Computed values

Compound	Symmetry	Case	Method	Result
β-magnesium molybdate	-	Be in an interstitial position	the study of a defect (r²SCAN, against HSE06's band edges)	midgap interstitial formation energy E_form relative to the elemental phase -2.49 eV
ScInTe2	R-3m	-	r²SCAN+rVV10	bulk modulus B 37 GPa
ZnH2C4O4	C2/c	Tl on Zn's site	the study of a defect (r²SCAN, along one configuration coordinate)	full width at half height of the defect luminescence band at 300 K 0.65 eV; Huang–Rhys parameter S of the defect center 14.9
strontium selenogallate (SrGa2Se4)	Cccm, #66	-	r²SCAN+rVV10	particle elongation (Gibbs–Wulff construction) 1.61; equilibrium crystal shape (ECS) flatness 1.018; Wulff area ratio A_{hkl}/A_total for the dominant form 52 %; area-weighted mean surface energy from the Wulff construction 0.46 J m⁻²; formation energy of a 5 nm nanoparticle -1.127 eV/atom; sphericity of the Wulff shape 0.88
cubic perovskite SrCoO3	Pm-3m	-	r2SCAN	calculated E_gap 0.00 eV
Ge2As2Se5	P-3m1, #164	-	r²SCAN+rVV10	atomic volume 22.6 Å3/atom
D023 TiAl3	I4/mmm	-	r2SCAN	atomic volume 15.6 Å3/atom
Ba8Sr8Ca8Mo8O47S	Imm2, #44	-	r2SCAN	formation energy per atom -2.88 eV/atom
Cu32Cd15FeO64	I-4, #82	-	r²SCAN+U	formation energy per atom -0.85 eV/atom
CaMg3Zn12Se16	I-4m2, #119	-	r²SCANh	calculated E_gap 2.73 eV
Ag4CdGe2S7	Cc	no spin	r²SCAN+rVV10	calculated E_gap 1.29 eV
Sr4Sn11ReO16	P1, #1	-	HSE06	calculated direct gap Eg^dir 1.79 eV